First-principles data

Within PBEsol, Y2O2S in P6_3/mmc is found to have a volume of 16.1 Å³ per atom.
Within r2SCAN, ordered Mg0.75Zn0.25O in P-6m2 is found to have a lattice constant a of 3.477 Å, a lattice constant c of 8.441 Å, a density of 3.802 g/cm³, a mean distance to the nearest neighbour of 2.007 Å, a shortest distance from Mg to its first shell of neighbours of 2.007 Å and a longest distance from Mg to its first shell of neighbours of 2.113 Å.
Within r2SCAN, V4Cr2N3 in C2 is found to have a lowest optical phonon at the zone centre (negative if imaginary) of 173.4 cm⁻¹.
GeAsSe in Pnna (biaxial ε∥ = -3%, (001) plane) was studied in rVV10, where its energy relative to the unstrained cell equals 12.90 meV/atom and its mean in-plane stress, positive in tension equals -2.712 GPa.